Simulation summary

Cs2Rb2PuO6 (space group C2/m, #12) / r2SCAN meta-GGA / volume 23 Å³/atom
KLi2Ga2Ge2 (space group R-3m, #166) / r2SCAN meta-GGA / permittivity at 633 nm (ε1) 12 / permittivity at 633 nm (ε2) 15
BaAu2As2 (space group C2/m, #12) / r2SCAN meta-GGA / quadrupole coupling size (As) 118 MHz / highest NQR line (As) 62.3 MHz
K2HgSnSe4 (space group I-42m) / HSE06 hybrid DFT / calculated least direct gap 2.47 eV / calculated band gap with spin-orbit coupling 2.34 eV / calculated least direct gap with spin-orbit coupling 2.34 eV; vs experiment: K2HgSnSe4 (tetragonal): band gap 2.01 eV